HSE06 run on Si on C's site near the interface of nitrided SiO2 on the polar faces of 4H-SiC, 0.4 Å into the 4H-SiC from interface 2, the C face, (000-1), of 4H-SiC against nitrided SiO2, at a site bonded to 1 O + 3 Si (remark: one site in one model; shallow levels aren't counted) finished: lowest-formation-energy charge state with the Fermi level at the valence band edge of 4H-SiC = 1 e, lowest-formation-energy charge state at the 4H-SiC conduction band minimum = 0.00 e